First-principles data

Q: What does DFT-r2SCAN give for Sr2AgZn3Si4 (space group P-4m2)?
A: The electrons per atom (filled shells, Ag 4d) is 9.8, the band centre from the Fermi level (filled shells, Ag 4d) is -5.37 eV, the electrons per atom (filled shells, Zn 3d) is 9.9, the band centre from the Fermi level (filled shells, Zn 3d) is -7.63 eV, the electrons per atom (filled shells, Si 3p) is 3.7 and the band centre from the Fermi level (filled shells, Si 3p) is -2.79 eV.

Task: estimate the DFT-r2SCAN result for Co5Ni6Pt (space group Cmmm).
Answer: electrons per atom (filled shells, Co 3d) 7.7, band centre from the Fermi level (filled shells, Co 3d) -2.98 eV, electrons per atom (filled shells, Ni 3d) 8.8, band centre from the Fermi level (filled shells, Ni 3d) -2.38 eV, electrons per atom (filled shells, Pt 5d) 9.1 and band centre from the Fermi level (filled shells, Pt 5d) -4.23 eV

Task: estimate the DFT-r2SCAN result for cubic La6Pt13Al4 (space group Im-3m, #229).
Answer: electrons per atom (filled shells, Al 3p) 2.1 and band centre from the Fermi level (filled shells, Al 3p) -3.80 eV

Task: estimate the DFT-r2SCAN result for tetragonal Ru2TaSi (space group I4/mmm, #139).
Answer: electrons per atom (filled shells, Ru 4d) 7.4, band centre from the Fermi level (filled shells, Ru 4d) -3.32 eV, electrons per atom (filled shells, Ta 5d) 3.7, band centre from the Fermi level (filled shells, Ta 5d) -3.98 eV, electrons per atom (filled shells, Si 3p) 2.8 and band centre from the Fermi level (filled shells, Si 3p) -5.09 eV

Q: What does DFT-r2SCAN give for tetragonal Zr5NiRu4 (space group P4/mmm, #123)?
A: The electrons per atom (filled shells, Zr 4d) is 2.9, the band centre from the Fermi level (filled shells, Zr 4d) is -2.84 eV, the electrons per atom (filled shells, Ni 3d) is 8.7, the band centre from the Fermi level (filled shells, Ni 3d) is -2.57 eV, the electrons per atom (filled shells, Ru 4d) is 7.4 and the band centre from the Fermi level (filled shells, Ru 4d) is -2.80 eV.

Q: What does r²SCAN+U give for monoclinic CaCoTeO5 (space group C2/c, #15)?
A: The electrons per atom (filled shells, Co 3d) is 7.2, the band centre from the valence band top (filled shells, Co 3d) is -2.55 eV, the electrons per atom (filled shells, Te 5s) is 0.7, the band centre from the valence band top (filled shells, Te 5s) is -10.45 eV, the electrons per atom (filled shells, Te 5p) is 1.2 and the band centre from the valence band top (filled shells, Te 5p) is -6.39 eV.

Task: estimate the r²SCAN+rVV10 result for monoclinic Ba2CaSnSe4 (space group P2/m, #10).
Answer: electrons per atom (filled shells, Ba 5p) 6.0, band centre from the valence band top (filled shells, Ba 5p) -12.80 eV, electrons per atom (filled shells, Sn 5s) 1.9, band centre from the valence band top (filled shells, Sn 5s) -5.26 eV, electrons per atom (filled shells, Sn 5p) 1.7 and electrons per atom (filled shells, Se 4p) 5.2

Q: What does DFT-r2SCAN give for monoclinic Gd2Cr2C3 (space group C2/m, #12)?
A: The electrons per atom (filled shells, Gd 5d) is 2.0, the electrons per atom (filled shells, Gd 4f) is 7.0, the band centre from the Fermi level (filled shells, Gd 4f) is -4.92 eV, the electrons per atom (filled shells, Cr 3d) is 5.0, the band centre from the Fermi level (filled shells, Cr 3d) is -2.73 eV and the electrons per atom (filled shells, C 2p) is 3.2.

Task: estimate the r²SCAN+rVV10 result for monoclinic KAcSiS4 (space group P2_1/m, #11).
Answer: electrons per atom (filled shells, S 3p) 4.7 and band centre from the valence band top (filled shells, S 3p) -1.80 eV

Task: estimate the DFT-r2SCAN result for cubic YInF6 (space group Fm-3m, #225).
Answer: electrons per atom (filled shells, F 2p) 5.6 and band centre from the valence band top (filled shells, F 2p) -0.91 eV

Task: estimate the DFT-r2SCAN result for rhombohedral LiHoS2 (space group R-3m, #166).
Answer: electrons per atom (filled shells, Ho 5d) 1.8, electrons per atom (filled shells, S 3p) 4.9 and band centre from the valence band top (filled shells, S 3p) -1.81 eV

Q: What does DFT-r2SCAN give for monoclinic La5CoGa (space group C2/c, #15)?
A: The electrons per atom (filled shells, La 5d) is 2.3, the band centre from the Fermi level (filled shells, La 5d) is -1.37 eV, the electrons per atom (filled shells, La 4f) is 0.2, the band centre from the Fermi level (filled shells, La 4f) is -1.14 eV, the electrons per atom (filled shells, Co 3d) is 7.9 and the band centre from the Fermi level (filled shells, Co 3d) is -1.90 eV.